According to r2SCAN+rVV10, the reaction [C4H9S]* + InMe3 → Me* + [C4H9S]InMe2 (InMe3 = trimethylindium) at a full inhibitor layer of butanethiol (bound by BuSH + OH* → C4H9S* + H2O; 3.3 per nm²), less one molecule per cell, on amorphous HfO2 surface bearing 6.7 OH groups per nm² (surface cell area 1.19 nm²) (remark: not checked against measurements; one patch of a glass that a learned potential made) has a reaction energy (from the separated reactants to the separated products) of 1.76 eV.
According to optB88-vdW//r2SCAN+rVV10, the reaction [C6H6N]* + GaMe3 → Me* + [C6H6N]GaMe2 (GaMe3 = trimethylgallium) at a full inhibitor layer of aniline (bound by aniline → C6H6N* + ½ H2; 4.5 per nm²), less one molecule per cell, on clean TiN(100) (surface cell area 1.78 nm²) (remark: not checked against measurements) has a transition-state energy (relative to the separated reactants) of 0.06 eV, an activation barrier (from the adsorbed state) of 0.97 eV, a reaction energy (from the separated reactants to the adsorbed products) of 0.01 eV and a reaction energy (from the separated reactants to the separated products) of 1.47 eV.